{"formula": "D019 MoCo₃(0001) surface", "sg": "No. 194", "case": "8.2-Å-thick slab", "xc": "DFT-LDA", "density of states within about 0.2 eV of the Fermi energy [states/eV per atom]": 1.232, "spin polarization around the Fermi energy [%]": -32.50, "maximum local spin moment [Bohr magnetons]": 0.619}
{"formula": "ε-Ti2N", "sg": "P42/mnm", "case": "(001) surface, 7.6 Å film", "xc": "RPBE", "density of states within about 0.2 eV of the Fermi energy [states/eV per atom]": 0.934}
{"formula": "hexagonal Pd₂BiSb(112̄0) surface", "sg": "No. 187", "case": "4.2-Å-thick slab", "xc": "PW91", "density of states within about 0.2 eV of the Fermi energy [states/eV per atom]": 0.559}
{"formula": "rhombohedral Sb(112̄0) surface", "case": "19.5-Å-thick slab", "xc": "WC", "remark": "doubtful", "density of states within about 0.2 eV of the Fermi energy [states/eV per atom]": 0.202}
{"formula": "tetragonal WSi₂(100) surface", "case": "8.1-Å-thick slab", "xc": "WC", "density of states within about 0.2 eV of the Fermi energy [states/eV per atom]": 0.584}
{"formula": "monoclinic IrNiGe₂", "sg": "No. 11", "xc": "GGA-PBE", "density of states within about 0.2 eV of the Fermi energy [states/eV per atom]": 0.276}
{"formula": "hcp La", "sg": "No. 194", "xc": "r2SCAN+D3(BJ)", "density of states within about 0.2 eV of the Fermi energy [states/eV per atom]": 1.904, "average Fermi velocity [10⁵ m/s]": 3.525}
{"formula": "trigonal ZrTe₂", "sg": "No. 164", "case": "isolated sheet, 3L", "xc": "DFT-LDA", "density of states within about 0.2 eV of the Fermi energy [states/eV per atom]": 0.340}